1. AgNi₂VS₄ (P-42m): DFT (r2SCAN) mean on site force constant (Ag) 59 N/m, mean on site force constant (Ni) 126 N/m, mean on site force constant (V) 319 N/m, mean on site force constant (S) 160 N/m
2. yttrium platinum borocarbide (I4/mmm): DFT (r2SCAN) mean on site force constant (Y) 78 N/m, mean on site force constant (Pt) 247 N/m, mean on site force constant (B) 221 N/m, mean on site force constant (C) 367 N/m
3. La₂Ag₂O₂SeS (P4mm): DFT (r2SCAN) mean on site force constant (Ag) 46 N/m, mean on site force constant (La) 173 N/m, mean on site force constant (O) 135 N/m, mean on site force constant (Se) 80 N/m, mean on site force constant (S) 73 N/m
4. selenium dioxide (P2₁2₁2₁): r2SCAN+rVV10 mean on site force constant (Se) 474 N/m, mean on site force constant (O) 235 N/m
5. SrZr₃O₄F₆ (Fm-3m): DFT (r2SCAN) mean on site force constant (Sr) 80 N/m, mean on site force constant (Zr) 389 N/m, mean on site force constant (O) 236 N/m, mean on site force constant (F) 115 N/m
6. TlSrF5 (C2/c): DFT (r2SCAN) mean on site force constant (Tl) 269 N/m, mean on site force constant (Sr) 104 N/m, mean on site force constant (F) 90 N/m
7. YRu4Sn6 (I-42m): DFT (r2SCAN) mean on site force constant (Y) 51 N/m, mean on site force constant (Ru) 212 N/m, mean on site force constant (Sn) 147 N/m
8. TiW (P2₁/m): DFT (r2SCAN) mean on site force constant (Ti) 132 N/m, mean on site force constant (W) 209 N/m
9. Ba₄SnP₄ (P4₂/nmc): r2SCAN+rVV10 mean on site force constant (Ba) 60 N/m, mean on site force constant (Sn) 185 N/m, mean on site force constant (P) 80 N/m
10. KCoPO₄·H₂O (Pc): r2SCAN+U mean on site force constant (K) 41 N/m, mean on site force constant (Co) 177 N/m, mean on site force constant (H) 266 N/m, mean on site force constant (P) 991 N/m, mean on site force constant (O) 369 N/m
11. SrB₂C₂ (I4/mcm): DFT (r2SCAN) mean on site force constant (Sr) 115 N/m, mean on site force constant (B) 392 N/m, mean on site force constant (C) 404 N/m
12. CoS2O6F2 (P-3): r2SCAN+U+rVV10 mean on site force constant (Co) 180 N/m, mean on site force constant (S) 1303 N/m, mean on site force constant (O) 411 N/m, mean on site force constant (F) 227 N/m
13. V₆Si₅ (Ibam): DFT (r2SCAN) mean on site force constant (V) 218 N/m, mean on site force constant (Si) 209 N/m
14. Li2CuSb (F-43m): DFT (r2SCAN) mean on site force constant (Li) 40 N/m, mean on site force constant (Cu) 47 N/m, mean on site force constant (Sb) 114 N/m
15. LiBaZr₂F₁₁ (I4/m): DFT (r2SCAN) mean on site force constant (Li) 51 N/m, mean on site force constant (Ba) 75 N/m, mean on site force constant (Zr) 452 N/m, mean on site force constant (F) 125 N/m
16. Sr₄As₂Te (Fd-3m): r2SCAN+rVV10 mean on site force constant (Sr) 70 N/m, mean on site force constant (As) 84 N/m, mean on site force constant (Te) 55 N/m